Computed values

Cs2NaSbCl6 double perovskite (space group Fm-3m), (111) surface
functional: r2SCAN+rVV10
E_surf: 0.28 J m-2

Lu4C3 (space group I-43d), (211) surface
functional: r2SCAN
remark: may be polar
E_surf: 1.76 J m-2

(011̄1) trigonal Sc₂H₂S surface (space group P3̄m1, #164)
functional: r2SCAN
E_surf: 0.91 J m-2

(111) orthorhombic TiMoH₂S₂ surface (space group Pmc2₁, #26)
functional: r2SCAN+rVV10
E_surf: 1.20 J m-2

(101̄1) hexagonal TaC surface (space group P6₃/mmc, #194)
functional: r2SCAN
E_surf: 2.48 J m-2
measured: TaC (phase not stated): mean surface energy = 1.29 J/m² (1373 K)

GeTe (space group P63mc), (0001) surface
functional: r2SCAN+rVV10
E_surf: 0.15 J m-2

(0001) rhombohedral Y₃Zn₂Al₂Ge₄As surface (space group R3m, #160)
functional: r2SCAN
E_surf: 0.93 J m-2

(111̄) monoclinic LaAgSe₂ surface (space group P2₁/c, #14)
functional: r2SCAN
E_surf: 0.49 J m-2

Li5Cd4SnSb3 (space group P-42m), (201) surface
functional: r2SCAN
remark: perhaps lowered by a distortion
E_surf: 0.57 J m-2

(331) cubic ordered Nb₃Sn₀.₂₅Ge₀.₇₅ surface (space group Fm3̄, #202)
functional: r2SCAN
E_surf: 2.07 J m-2

(001) orthorhombic CsRbMgCd₂Te₄ surface (space group Pbam, #55)
functional: r2SCAN+rVV10
E_surf: 0.27 J m-2

(112) tetragonal Rh₂PdIn₃Ge₄ surface (space group I4/mmm, #139)
functional: r2SCAN
E_surf: 0.94 J m-2

(112̄6) rhombohedral ordered Ga₀.₅Al₀.₅F₃ surface (space group R3̄, #148)
functional: r2SCAN
E_surf: 1.02 J m-2

(221) cubic ordered Mg₀.₇₅Hg₀.₂₅ surface (space group Pm3̄m, #221)
functional: r2SCAN
E_surf: 0.72 J m-2

(100) tetragonal GaSbO₄ surface (space group P4̄2₁m, #113)
functional: r2SCAN+rVV10
E_surf: 1.58 J m-2

α-AgSbS2 (space group C2/c), (102) surface
functional: r2SCAN+rVV10
E_surf: 0.43 J m-2